| formula | symmetry | theory | remark | result |
|---|---|---|---|---|
| BeAg2SiSe4 | I-4 | GGA-PBEsol | - | C13 55.61 GPa; C33 75.84 GPa; C44 21.24 GPa; Poisson's ratio (Voigt–Reuss–Hill average) 0.362 |
| magnesium actinium rhenium oxide (MgAcReO6) | P312 | GGA-PBEsol | - | C13 79.36 GPa; C33 146.5 GPa; C44 50.20 GPa; Poisson's ratio (Voigt–Reuss–Hill average) 0.329; longitudinal sound velocity vl (polycrystalline) 4.934 km/s; aggregate shear-wave velocity VS 2.490 km/s |
| potassium indium bromide (K3In2Br5) | I4/mmm | GGA-PBEsol | - | C13 5.98 GPa; C33 41.21 GPa; C44 3.64 GPa; Poisson's ratio (Voigt–Reuss–Hill average) 0.317; longitudinal sound velocity vl (polycrystalline) 2.769 km/s; aggregate shear-wave velocity VS 1.434 km/s |
| intermetallic Co3Ni2Ag | P-6m2 | r2SCAN meta-GGA | - | C13 103.4 GPa; C33 298.6 GPa; C44 44.12 GPa; largest atomic spin magnetic moment 1.935 Bohr magnetons; Poisson's ratio (Voigt–Reuss–Hill average) 0.339; longitudinal sound velocity vl (polycrystalline) 5.377 km/s |
| intermetallic Rh5Ni4 | I4/mmm | GGA-PBEsol | - | C13 197.6 GPa; C33 339.3 GPa; C44 159.5 GPa; largest atomic spin magnetic moment 0.468 Bohr magnetons; Poisson's ratio (Voigt–Reuss–Hill average) 0.297; longitudinal sound velocity vl (polycrystalline) 6.025 km/s |
| Y2PtIn | P4/mmm | GGA-PBEsol | - | C13 70.80 GPa; C33 92.39 GPa; C44 42.72 GPa; Poisson's ratio (Voigt–Reuss–Hill average) 0.330; longitudinal sound velocity vl (polycrystalline) 3.767 km/s; aggregate shear-wave velocity VS 1.896 km/s |
| FeCuO | P4/nmm | rVV10 | not the ground state | C13 93.00 GPa; C33 92.82 GPa; C44 40.23 GPa; largest atomic spin magnetic moment 3.068 Bohr magnetons; Poisson's ratio (Voigt–Reuss–Hill average) 0.362 |
| YNiCuZn | R3m | GGA-PBEsol | - | C13 56.54 GPa; C33 115.8 GPa; C44 31.51 GPa; Poisson's ratio (Voigt–Reuss–Hill average) 0.315; longitudinal sound velocity vl (polycrystalline) 4.577 km/s; aggregate shear-wave velocity VS 2.378 km/s |
| intermetallic Ru2PtAg | R3m | GGA-PBEsol | - | C13 123.7 GPa; C33 384.5 GPa; C44 61.80 GPa; Poisson's ratio (Voigt–Reuss–Hill average) 0.310; longitudinal sound velocity vl (polycrystalline) 5.148 km/s; aggregate shear-wave velocity VS 2.702 km/s |
| Al5P2Sb3 | R3m | GGA-PBEsol | - | C13 34.29 GPa; C33 125.6 GPa; C44 29.13 GPa; Poisson's ratio (Voigt–Reuss–Hill average) 0.273; empirically predicted hardness HV 5.063 GPa; longitudinal sound velocity vl (polycrystalline) 5.413 km/s |
| potassium rhodium telluride (KRhTe2) | R3m | GGA-PBEsol | - | C13 26.44 GPa; C33 55.08 GPa; C44 18.86 GPa; Poisson's ratio (Voigt–Reuss–Hill average) 0.282; longitudinal sound velocity vl (polycrystalline) 3.557 km/s; aggregate shear-wave velocity VS 1.960 km/s |
| intermetallic TaNi | P4/nmm | GGA-PBEsol | - | C13 181.0 GPa; C33 343.1 GPa; C44 110.6 GPa; Poisson's ratio (Voigt–Reuss–Hill average) 0.332; longitudinal sound velocity vl (polycrystalline) 4.949 km/s; aggregate shear-wave velocity VS 2.480 km/s |